DFT results

When a (0001)-oriented surface of Au3In2Ga4 in P-3m1, trigonal (10.8 Å slab) is calculated with GGA-PBEsol, the surface energy per unit area is 0.67 J/m^2.
We ran LAK on a neutral missing Al atom (V_Al) (site 6 of 6) in Ta2WMoAl12 in Pmmm, orthorhombic (supercell size: 32 atoms, reference: pure elements) (remark: doubtful: it includes the strain energy of another functional's geometry) and found that its energy of formation is 1.06 eV.
When neutral Si on the Ge site (Si_Ge) in cubic spinel Ge2SiN4 (28-site supercell) is calculated with MS2, the computed largest energy gap near the Fermi level is 2.002 eV and the computed electronic gap between occupied and empty levels is 2.002 eV.
We ran GGA-PBE on SnGeN2 in Ima2 and found that its computed energy gap is 0.62 eV.
We ran MACE-MPA-0+D3(BJ) (machine-learned potential) on a substitutional Hg impurity at the Li site (Hg_Li) in NaLiNb2O6 in R3, rhombohedral (1-in-4 replacement) and found that its substitution energy is 3.86 eV.
When Ti2Br3Cl5 in P1, triclinic is calculated with vdW-DF-cx (remark: doubtful), the CBM effective mass is 3.48 m₀.
We ran GGA-PBEsol on a (010)-oriented surface of CaSn in Cmcm, orthorhombic (5.7 Å slab) and found that its surface energy per unit area is 0.46 J/m^2.
We ran r²SCAN on MgCdZnO3 in Cm and found that its CBM effective mass is 0.24 m₀.
When I substituting for Se (site 3 of 4) in Hf3ZrSe8 in P-3m1 (1 in 24) is calculated with PBE+D3(BJ), the substitution energy is 0.26 eV.
We ran GGA-PBEsol on ScInGa2O6 in Cm (remark: doubtful: it includes the strain energy of another functional's geometry) and found that its formation energy referenced to the C2/m phases of InGaO3 and ScGaO3 is 5.520 meV/atom.
When a sheet of ScSbSeTe2 in R3m (1 layer) is calculated with PBE+D3(BJ), the computed energy gap is 0.85 eV.
When a (001)-oriented surface of TaNb2C3 in I4/mmm, tetragonal (20.0 Å slab) is calculated with LDA, the D(E) averaged from about 0.2 eV below to about 0.2 eV above EF is 0.318 states/eV per atom.
When a neutral missing Ta atom (V_Ta) (site 4 of 4) in Ta4C3 in R3m, rhombohedral (28-site supercell) is calculated with WC, the D(E) averaged from about 0.4 eV below to about 0.4 eV above EF is 0.385 states/eV per atom.
When PdPt3Ge4 in Pm, monoclinic is calculated with WC (remark: doubtful: it includes the strain energy of another functional's geometry), the formation energy referenced to the Pnma phases of PtGe and PdGe is -8.637 meV/atom.
We ran LDA on BaSrZrSnO6 in Pmmm, orthorhombic and found that its CBM effective mass is 0.39 m₀.
We ran GGA-PBE on neutral Ni on the S site (Ni_S) in nickel(II) sulfide in P42/mmc, tetragonal (32-site supercell) and found that its mean radial displacement of the defect's first coordination shell (positive outward) is 0.080 Å and its largest displacement magnitude among host-lattice atoms is 0.083 Å.